Formula, Symmetry, Method, Result
Co3N4, No. 227, LDA, density of states within about 0.4 eV of the Fermi level 0.772 states/eV per atom; shear modulus (Hill average) 72.86 GPa; Young's modulus (Hill average) 203.6 GPa; elastic constant C11 414.2 GPa; elastic constant C12 288.0 GPa; elastic constant C44 80.21 GPa
Mg3SnSi2N6, P31m, HSE06@PBE, theoretical band gap 1.65 eV